Computed values

- epsilon-Ag3Sn (Pmmn), (001) surface: BEEF-vdW, on RPBE's structures E_ads(S) from BEEF-vdW -0.31 eV